* an In vacancy with added 2 H near the interface of amorphous Al2O3 on bixbyite In2O3(001), 3.7 Å into the bixbyite In2O3 from interface 1: hybrid DFT (HSE06) (remark: one site in one model; this method missed its lab check) ε(+2/0) above E_V of bixbyite In2O3 0.98 eV, ε(+2/-1) above E_V of bixbyite In2O3 0.99 eV, ε(0/-1) above E_V of bixbyite In2O3 1.00 eV